With HISS, we obtain for a •N≡Si2Ga center near the Si3N4 interface with polar GaN surfaces (1.5 Å into the amorphous Si3N4 from interface 1, the Ga face, (0001), of GaN against Si3N4, total charge 0, reaction: N-H + H′2 → N-H′ + HH′) (remark: one path at one site in one model; not checked against measurements) an IS energy vs. isolated neutral passivated site + H2(g) of 0.83 eV, a saddle-point energy measured from the neutral passivated site and a gas-phase H2 molecule at infinite separation of 2.42 eV and a ΔE of the final state (reference: passivated site alone at q = 0 and free H2) of 0.83 eV.